According to HSE06 hybrid DFT, a neutral V_{O} center in KRuTeO6 (P312) (27-atom cell, μi = μi(pure element)) (remark: not the ground state; doubtful: it includes the strain energy of another functional's geometry) has a formation energy of 2.1 eV.
According to r2SCAN+D3(BJ)-ATM, a neutral V_{Al} center (site 2 of 2) in In4GaAl2As7 (R3m) (42-atom cell, μi = μi(pure element)) (remark: doubtful) has a formation energy of 3.8 eV.
At the r2SCAN meta-GGA level, a neutral N_{i} center in Y2Pt8P (Cm) (33-atom cell, μi = μi(pure element)) shows a formation energy of 1.4 eV.
At the rev-vdW-DF2 level, a neutral Au_{i} center in Au5Cu3Sn8 (P3m1) (48-atom cell, μi = μi(pure element)) (remark: doubtful: it includes the strain energy of another functional's geometry) shows a formation energy of 0.9 eV.
According to r2SCAN meta-GGA, a neutral V_{Sb} center in K2LiSb (Cmcm) (32-atom cell, μi = μi(pure element)) has a formation energy of 3.6 eV.
According to MACE-MPA-0 (machine-learned potential), a neutral Mo vacancy (next to 3 Mo and 11 V) in V13Mo3 (Amm2) (32-atom cell, Mo-rich) has a formation energy of 3.1 eV.
According to PET-MAD-S 1.6 (machine-learned potential), a neutral Ga vacancy (9-fold site) in SrPt6Ga4 (P-6m2) (33-atom cell, from the pure elements) has a formation energy of 2.2 eV.
At the PET-OMat-S+D3(BJ) (machine-learned potential) level, a neutral V_{Ag} center (site 2 of 2) in AgI (silver monoiodide) (P6_3mc) (in the iodine-rich limit, using a cell of 32 atoms) shows a formation energy of -0.5 eV.
At the HSE06 hybrid DFT level, a neutral V_{Rh} center in a sheet of Nb2RhS6 (45-atom cell, μi = μi(pure element)) (remark: doubtful: it includes the strain energy of another functional's geometry) shows a formation energy of 3.8 eV.
According to r2SCAN meta-GGA, a neutral Bi_{Ga} center in In6GaBi (P4/mmm) (32-atom cell, μi = μi(pure element)) (remark: doubtful) has a formation energy of 0.2 eV.
According to SevenNet-l3i5+D3(BJ) (machine-learned potential), a neutral V_{O} center in Sr2RuRhO6 (R-3) (30-atom cell, μi = μi(pure element)) has a formation energy of 2.9 eV.
At the MS-PBEl level, a neutral Si_{Bi} center in Sc5Si2Bi (Fmmm) (32-atom cell, μi = μi(pure element)) (remark: doubtful: it includes the strain energy of another functional's geometry) shows a formation energy of 0.1 eV.
At the DFT-LDA level, a neutral V_{Pd} center (site 3 of 4) in Nb2PtPd9 (P4/mmm) (24-atom cell, μi = μi(pure element)) (remark: doubtful: it includes the strain energy of another functional's geometry) shows a formation energy of 2.5 eV.
According to HSE06 hybrid DFT, a neutral V_{Cu} center in BaLaCuO4 (I4mm) (35-atom cell, μi = μi(pure element)) (remark: doubtful: it includes the strain energy of another functional's geometry) has a formation energy of 2.6 eV.
At the rVV10 level, a neutral Se-on-Pt antisite (site 1 of 4) in TiPt4S3Se7 (P3m1) (45-atom cell, from the pure elements) shows a formation energy of 1.5 eV.
According to r2SCAN+D3(BJ)+SOC, a neutral V_{Hf} center in Ca3YHf2As6 (C2/m) (36-atom cell, μi = μi(pure element)) (remark: doubtful: it includes the strain energy of another functional's geometry) has a formation energy of 7.0 eV.
At the DFT (PBEsol) level, a neutral V_{Ba} center (9-fold site) in Ba8Pt5 (Amm2) (in the platinum-rich limit, using a cell of 26 atoms) shows a formation energy of 0.7 eV.
According to OFR2, a neutral O_{i} center in ScInGaN3 (C2) (36-atom cell, μi = μi(pure element)) (remark: doubtful: it includes the strain energy of another functional's geometry) has a formation energy of 0.0 eV.
At the HSE06 hybrid DFT level, a neutral S_{P} center in KNa2PO3S (Cm) (32-atom cell, μi = μi(pure element)) shows a formation energy of 5.1 eV.
At the HSE06 hybrid DFT level, a neutral Ni vacancy (site 4 of 4) in Co3Ni7 (C2/m) (30-atom cell, Ni-rich) (remark: doubtful: it includes the strain energy of another functional's geometry) shows a formation energy of 1.7 eV.
At the DFT-LDA level, a neutral V_{Ir} center in B2 ScIr (in the iridium-rich limit, using a cell of 32 atoms) (remark: doubtful: it includes the strain energy of another functional's geometry) shows a formation energy of 2.1 eV.
According to r2SCAN meta-GGA, a neutral V_{O} center (next to 1 Ti) in K2TiFeO6 (P4mm) (40-atom cell, μi = μi(pure element)) (remark: doubtful) has a formation energy of 0.9 eV.
At the SevenNet-0 (machine-learned potential) level, a neutral V_{As} center (site 3 of 7) in InGa4Al2As7 (R3m) (42-atom cell, μi = μi(pure element)) shows a formation energy of 3.4 eV.
At the PBEsol+D3(BJ) level, a neutral Li_{i} center in ordered Mg0.5Cd0.25Hg0.25Te (Amm2) (32-atom cell, μi = μi(pure element)) (remark: doubtful: it includes the strain energy of another functional's geometry) shows a formation energy of -0.2 eV.